Mg at the Σ3 (112)[1-10] symmetric tilt grain boundary (coherent twin) in bcc Mo, substituting for Mo, 8.22 solute atoms per nm² | DFT (r2SCAN) (remark: the solute's site lies off the boundary plane; the solute changed the boundary's structure) | shortest Mg-Mg distance 2.73 Å | shortest Mg-Mo distance 2.75 Å | Bader charge of the Mg solute 1.53 e | expansion normal to the boundary, relative to the clean one 0.10 Å
Σ83 (735)[11-2] symmetric tilt grain boundary in rock-salt MgO | DFT (r2SCAN) | shortest Mg-Mg distance 2.68 Å | shortest Mg-O distance 1.94 Å | shortest O-O distance 2.53 Å
Mg at the Σ9 (221)[1-10] symmetric tilt grain boundary in fcc Cu, substituting for Cu, 5.21 solute atoms per nm² | DFT (r2SCAN) (remark: the solute changed the boundary's structure) | shortest Mg-Mg distance 2.53 Å | shortest Mg-Cu distance 2.71 Å | Bader charge of the Mg solute 1.53 e | expansion normal to the boundary, relative to the clean one 0.19 Å